DFT results

Within DFT-PBE, the (010) surface of PtNiSi2 (Pmc21) (11.7 Å film) is found to have a DOS at E_F of 0.582 states/eV per atom. NaCl-type GaN was studied in DFT-PBE, where its a-axis length equals 4.273 angstrom, its ρ_calc equals 7.127 g/cm^3, its mean nearest-neighbour (NN) spacing equals 2.137 angstrom and its average bond length from N to its 6 closest atoms equals 2.137 angstrom. As measured, GaN (P63mc) has a density of 6.087 g/cm³. CdMn3Te4 (P-3m1) was studied in DFT-r2SCAN (remark: not the ground state), where its magnetic moment per atom equals 1.82 Bohr magnetons per atom. Within DFT-PBE, a neutral vacant Sn site (VSn) in beta-Sn3N4 (P63/m) (28-atom simulation cell, N-rich chemical potentials) is found to have a formation energy E_f of 8.53 eV. Mg2ZnS3 (P-3m1) was studied in PET-MAD-S 1.6 (machine-learned potential), where its volume equals 17.2 Å³ per atom. A C dopant on a N site (CN) (site 8 of 8) in ordered Si2.5Ge0.5N4 (Pm) (x_C = 12.5%) was studied in DFT-PBE, where its calculated largest E_g near the Fermi energy equals 2.401 eV and its calculated HOMO-LUMO gap equals 0.260 eV. The (11-20) surface of B2AsSb (R3m) (7.1 Å film) was studied in DFT-PBE (remark: doubtful: it includes the strain energy of another functional's geometry), where its E_surf equals 1.17 J/m^2. Within MACE-MPA-0 (machine-learned potential), the (11-20) surface of CuInO2 (P3m1) (d_slab = 6.9 Å) is found to have an E_surf of 0.54 J/m^2.